GGA-PBEsol predicts that In2AlN2P (space group Imm2) has a DOS within ~0.2 eV of E_F of 0.134 states/eV per atom.